Formula  Symmetry  System  Functional  Remark  Surface formation energy [J m⁻²]
ScZr2P  Cmcm  (001) surface, 12.5 Å film  r²SCAN  -  2.12
Nb$_5$Ru  P4/mmm  (110) face, 4.5 Å slab  GGA-PBEsol  -  2.51
Ti$_2$Mo$_3$Si$_4$  P2$_1$/c  (100) face, 12.3 Å slab  r2SCAN+SOC  doubtful: it includes the strain energy of another functional's geometry  1.93
VMo$_2$  I4/mmm  (001) face, 18.4 Å slab  HISS  doubtful: it includes the strain energy of another functional's geometry  4.33
RuCo$_2$PtAl$_4$  R$\bar{3}$m  (11$\bar{2}$0) face, 8.3 Å slab  r²SCAN  -  2.11
CaZnAs  C2/m  (001) face, 12.7 Å slab  PET-MAD-S 1.6 (machine-learned potential)  -  0.50
CrSbS3  Pnma  (001) surface, 12.5 Å film  GGA-PBEsol  -  0.20
Sc$_2$C  P$\bar{3}$m1  (11$\bar{2}$0) face, 8.2 Å slab  SOGGA  doubtful: it includes the strain energy of another functional's geometry  1.77
Pt3In  I4/mmm  (100) surface, 8.1 Å film  BLYP  doubtful: it includes the strain energy of another functional's geometry  0.72
Cs$_2$ZnSi  Cmcm  (010) face, 15.5 Å slab  PET-MAD-S 1.6 (machine-learned potential)  -  0.35
B$_2$NP  Pmn2$_1$  (100) face, 10.0 Å slab  r²SCAN  -  -0.01
Pt$_7$Ga$_2$Sn  I4/mmm  (100) face, 6.1 Å slab  PET-MAD-S 1.6 (machine-learned potential)  -  1.66
AgInGeO4  I-4  (100) surface, 5.4 Å film  SOGGA  doubtful: it includes the strain energy of another functional's geometry  0.71
Sr2Au3Ag  Cm  (010) surface, 4.7 Å film  GGA-PBEsol  -  0.89
ScIrGa  Pnma  (100) face, 12.6 Å slab  optB86b-vdW  doubtful: it includes the strain energy of another functional's geometry  1.70
Al$_2$CO  I$\bar{4}$2d  (110) face, 4.7 Å slab  LDA  doubtful: it includes the strain energy of another functional's geometry  2.33